Calculated properties

r²SCAN predicts that trigonal ScAsS [P3m1, #156] (spin-orbit: if heavy) has a r2SCAN logarithmically averaged phonon energy ħω_log, with the spin-orbit coupling correction if any of 23.8 meV, a London magnetic penetration depth of the defect-free crystal (r2SCAN plus any SOC correction) of 106 nm, an intrinsic coherence length ξ_0 (r²SCAN, SOC-corrected where applicable) of 364 nm, a r2SCAN Fermi-surface spread of the superconducting gap Δ_k, including any spin-orbit correction of 68 % and a λ⟨ω²⟩ (r2SCAN, with any SOC correction) of 319 meV².
r²SCAN gives Ti2Ta2N5 [C2/m] a second-highest principal plasma energy divided by the highest of 0.62, a solar-weighted absorptance of a planar surface of 44 %, a daylight transmittance at a film thickness of 200 nm of 0.00 %, a LSPR quality factor −ε′/ε″ (λ = 555 nm) of 0.16, an optical reflectance for 555 nm light of 40 % and a difference in %R between polarizations (λ = 555 nm) of 8 points.
Boltzmann equation in the hybrid HSE06 predicts that monoclinic silver indium molybdate [P2/c, #13] (temperature: 300) has a direction-averaged lattice thermal conductivity κ_lat at 300 K from the HSE06 phonon BTE of 1.48 W/mK, a HSE06-BTE phonon thermal conductivity at 300 K, minimised over all directions of 0.95 W/mK, a max-to-min anisotropy ratio of the phonon thermal conductivity at 300 K from HSE06 BTE calculations of 2.48, a mean ratio of phonon linewidth to phonon frequency at 300 K from the Boltzmann equation with HSE06 force constants of 3.30 % and an off-diagonal fraction κ_OD/κ_L at 300 K from phonon Boltzmann transport at the HSE06 level of 25.93 %.
the bands' velocities (r2SCAN, with PBEsol's spin-orbit correction) gives Sc2TaPt9 [P4/mmm] a ħω_p (r2SCAN, incl. any SOC correction) of 2.68 eV.
r²SCAN gives cubic Ba3Au2Al2O5 [I2_13, #199] a mean atomic volume of 20 Å^3/atom.
r2SCAN+rVV10 gives monoclinic As2TeS2 [C2, #5] a computed band gap of 1.4 eV.
When SnTe (cubic, Fm-3m) is measured, the bulk modulus is 43.5 GPa (300 K). r2SCAN+rVV10 predicts that orthorhombic tin monotelluride [Pnma, #62] has a bulk modulus B of 25 GPa.
B3LYP gives tetragonal Ba2ZrON2 [P4/nmm, #129] a computed min. direct gap of 2.28 eV, a density ρ of 5.65 g/cm^3 and a decomposition energy ΔE_d (compound minus competing phases) of 12 meV/atom.
r²SCAN gives MgZnTe2 [I-42d] a density ρ of 4.60 g/cm^3, a decomposition energy ΔE_d (compound minus competing phases) of 14 meV/atom and an energy of cohesion of 2.73 eV/atom.
r²SCAN predicts that the (100) surface of Os3Al2Ge2Si [P-4n2] has a γ_surf of 2.3 J m⁻².
HSE06 gives TlPbZrTaO6 [Pmn21] a computed band gap of 3.4 eV.
HSE06 gives orthorhombic TiSn7O16 [Cmmm, #65] (temperature: 300) a κ_L,c (300 K, BTE, HSE06) of 26.48 W/mK.
r²SCAN gives hexagonal Pr23Ru7Tl4 [P6_3mc, #186] (remark: 4f moments left out) a largest local moment of 0.04 μ_B, a magnetization of 0.01 T and a magnitude of the spin polarization at the Fermi level of 0.00 %.
anisotropic Eliashberg theory in PBEsol gives trigonal Ti3Ru3AsP2 [P3, #143] a superconducting critical temperature T_c (anisotropic Migdal–Eliashberg) of 16.6 K.
r²SCAN predicts that hexagonal V2SiAs [P-6m2, #187] has a modulus of elasticity in shear of 72 GPa and an E of 178 GPa.
HSE06 predicts that rhombohedral NaY2Hf4C2N5 [R-3m, #166] has a computed min. direct gap of 1.66 eV.